Simulation summary

compound & symmetry & theory & remark & density of states within about 0.4 eV of the Fermi energy [states/eV per atom] \\
\hline
MnP-type platinum silicide & - & rSCAN & - & 0.236 \\
Mg3Sc & P63/mmc & DFT-LDA & doubtful & 0.798 \\